Computed values

With GLLB-SC, we obtain for ZnBe₂F₆ (C222) a calculated E_gap of 10.9 eV.

With PBE, we obtain for the (010) surface of NaLiAl2O4 (C2/m) (7.1 Å film) an electron affinity of 2.1 eV.

With PBEsol, we obtain for P substituting for Se in Cd2SeTe (R3m) (1 in 7) a calculated maximum gap around the Fermi energy of 0.315 eV and a calculated HOMO-LUMO gap of 0.000 eV.

Calculations on a film, in (100) orientation, of TaPO₅ (about 10 Å thick, orientation given in the ordered crystal's axes, with sulfur in place of the outermost oxygen) with PBE yield an electron affinity of 4.8 eV.

With MACE-MPA-0 (machine-learned potential), we obtain for SiCO₄ (Cc) an E_form of -2.0 eV/atom.

Calculations on Ge replacing Ga (Ge_Ga) in cubic gallium(III) arsenide (1/16 substitution) with RPBE (remark: doubtful: it includes the strain energy of another functional's geometry) yield a substitutional energy of 1.3 eV.

Calculations on Fe₂CrTiS₄ (P2/m) with LDA (remark: doubtful: the average over energy may be far from the value at the Fermi level itself, and can even change the other way) yield a spin polarization near the Fermi level of -40.72 %.

Calculations on CuAl2-type NiTa₂ with PBE yield a density of states within about 0.4 eV of the Fermi energy of 0.933 states/eV per atom.